DFT results

Crystal & Symmetry & Theory & Remark & Formation energy from the elements [eV atom⁻¹] \\
\hline
CaHfO$_{6}$PbTi & P$\bar{4}$2$_{1}$m & SCAN & doubtful: it includes the strain energy of another functional's geometry & -3.14 \\
C$_{4}$Mo$_{2}$TaW & P$\bar{6}$m2 & PET-MAD-S 1.6 (machine-learned potential) & - & -0.14 \\
NbTiN & Pmn21 & DFT-PBEsol & - & -1.42 \\
NbO$_{9}$Sr$_{3}$Ti$_{2}$ & P4/mmm & MACE-MPA-0 (machine-learned potential) & - & -3.18 \\
YSc3InN5 & Cm & DFT (LDA) & - & -1.77 \\
TaNbC2 & P4/mmm & DFT-r2SCAN & doubtful: it includes the strain energy of another functional's geometry & -0.71 \\
MgO$_{6}$Si$_{2}$Sn & C2/c & DFT-r2SCAN & - & -2.67 \\
Al$_{2}$As$_{2}$InN & Imm2 & DFT-PBE & - & -0.28 \\